Computed values

crystal & system & functional & remark & result \\
\hline
amorphous In-Ga-Zn oxide (In:Ga:Zn = 3:1:2) & O atom (bonded to 2 In and 1 Ga; 2.95 Å from the defect) at an O vacancy holding one H (charge -1; as H on metal; the missing O was bonded to 4 In; nearest metals In at 1.9 Å, In at 2.0 Å, In at 2.3 Å, In at 2.3 Å and Ga at 3.5 Å) & r2SCAN & such values missed their lab check; a learned potential made the glass; metals trap two of the electrons, and in HSE06 such forms are almost never as stable as charge +1 & electric quadrupole coupling constant C_Q of the O-17 nucleus 4.86 MHz; quadrupolar asymmetry parameter η_Q 0.48 \\
low-density a-InGaZnO4 model with ρ = 4.75 g·cm⁻³ & O atom (bonded to 2 In and 1 Ga; 3.39 Å from the defect) at an O vacancy holding one H (charge -1; as H on metal; the missing O was bonded to 2 In and 1 Ga; nearest metals Ga at 1.7 Å, In at 2.6 Å, Ga at 3.2 Å, Zn at 3.3 Å and In at 3.5 Å) & r2SCAN & such values missed their lab check; a learned potential made the glass; it may ionize in a larger cell; metals trap two of the electrons, and in HSE06 such forms are almost never as stable as charge +1; the sign means little, as η is near 1 & electric quadrupole coupling constant C_Q of the O-17 nucleus 5.14 MHz; quadrupolar asymmetry parameter η_Q 0.94 \\
a-InGaZnO (In:Ga:Zn = 2:1:2) & O atom (bonded to 1 In, 1 Ga and 2 Zn; 3.05 Å from the defect) at an O vacancy (charge 0; the missing O was bonded to 1 In, 1 Ga and 1 Zn; nearest metals Ga at 1.6 Å, Zn at 1.6 Å, In at 2.0 Å, In at 3.5 Å and Ga at 3.6 Å) & HSE06 on r2SCAN geometries & such values missed their lab check; a learned potential made the glass & electric quadrupole coupling constant C_Q of the O-17 nucleus 2.86 MHz \\
amorphous In-Ga-Zn oxide (In:Ga:Zn = 1:2:1) & O atom (bonded to 3 Ga; 3.10 Å from the defect) at an O vacancy holding one H (charge -1; as H on metal; the missing O was bonded to 1 In, 1 Ga and 1 Zn; nearest metals Ga at 1.7 Å, In at 2.1 Å, Zn at 2.5 Å, Ga at 2.9 Å and Ga at 3.1 Å) & r2SCAN & such values missed their lab check; a learned potential made the glass; it may ionize in a larger cell; metals trap two of the electrons, and in HSE06 such forms are almost never as stable as charge +1 & electric quadrupole coupling constant C_Q of the O-17 nucleus 4.47 MHz; quadrupolar asymmetry parameter η_Q 0.38 \\
a-InGaZnO (In:Ga:Zn = 1:4:1) & O atom (bonded to 1 In and 2 Ga; 3.02 Å from the defect) at an O vacancy holding one H (charge +1; as H on metal; the missing O was bonded to 1 In and 2 Ga; nearest metals Zn at 2.0 Å, In at 2.3 Å, Ga at 2.7 Å, Ga at 3.1 Å and Ga at 3.4 Å) & r2SCAN & such values missed their lab check; a learned potential made the glass; includes a lasting rearrangement of the glass & electric quadrupole coupling constant C_Q of the O-17 nucleus 6.25 MHz; quadrupolar asymmetry parameter η_Q 0.41 \\
a-In-Ga-O (cation ratio In:Ga = 1:2) & O atom (bonded to 2 In and 2 Ga; 2.41 Å from the defect) at an O vacancy holding one H (charge -1; as H on metal; the missing O was bonded to 2 In and 1 Ga; nearest metals Ga at 1.5 Å, In at 2.0 Å, In at 2.4 Å, Ga at 3.0 Å and Ga at 3.4 Å) & LAK on r2SCAN geometries & such values missed their lab check; a learned potential made the glass; metals trap two of the electrons, and in HSE06 such forms are almost never as stable as charge +1 & electric quadrupole coupling constant C_Q of the O-17 nucleus 2.62 MHz \\
a-Ga-Zn-O (cation ratio Ga:Zn = 1:5) & O atom (bonded to 4 Zn; 2.34 Å from the defect) at an O vacancy (charge 0; the missing O was bonded to 4 Zn; nearest metals Zn at 1.5 Å, Zn at 1.6 Å, Zn at 2.3 Å, Zn at 2.4 Å and Zn at 3.6 Å) & r2SCAN & such values missed their lab check; a learned potential made the glass & electric quadrupole coupling constant C_Q of the O-17 nucleus -2.21 MHz; quadrupolar asymmetry parameter η_Q 0.52 \\
amorphous In-Ga-Zn oxide (In:Ga:Zn = 1:3:6) & O atom (bonded to 1 Ga and 3 Zn; 2.84 Å from the defect) at an O vacancy (charge 0; the missing O was bonded to 1 In, 2 Ga and 1 Zn; nearest metals Ga at 1.6 Å, Ga at 1.7 Å, Zn at 1.8 Å, In at 2.8 Å and Ga at 3.2 Å) & r2SCAN & such values missed their lab check; a learned potential made the glass & electric quadrupole coupling constant C_Q of the O-17 nucleus -2.78 MHz; quadrupolar asymmetry parameter η_Q 0.62 \\